Computed values

With DD-PBE0 on HSE06 geometries, we obtain for substitutional niobium in germanium (at the measured lattice, charge -1, spin 1, about Td symmetry, nucleus: Ge with 3 Ge at 2.44 Å and 1 Nb at 2.53 Å, 2.53 Å from the atom with the most spin, mean of 4 alike) (remark: the isotropic part lacks core polarization) an isotropic ⁷³Ge hyperfine constant of 14.5 MHz and a b(⁷³Ge) (hyperfine tensor with A∥ = a + 2b) of 0.38 MHz. With HSE06 hybrid DFT, we obtain for a missing oxygen atom next to a missing germanium atom in α-quartz germanium dioxide (charge +1, spin 1/2, about C1 symmetry, nucleus: Ge with 4 O at 1.74 to 1.75 Å, 4.42 Å from the atom with the most spin) (remark: the isotropic part lacks core polarization) an isotropic ⁷³Ge hyperfine constant of 0.88 MHz and a b(⁷³Ge) (hyperfine tensor with A∥ = a + 2b) of -0.02 MHz.